Calculated properties

PBEsol ΔSCF on r2SCAN+rVV10 geometries predicts that a surface Mo atom (bonded to 10 Mo, and to C and O of the adsorbate; 0.1 Å above the adsorbate-free surface's top heavy atom) beside intact adsorbed tBuCOOH on pristine Mo(110) (coverage 0.89 per nm²) (remark: its lab check passed, but had no case like this) has a core-level Mo 3d5/2 binding energy (from the Fermi level, calibrated to one measured line) of 227.77 eV and a core-level Mo 3d5/2 binding-energy shift (relative to the substrate's own line) of -0.12 eV.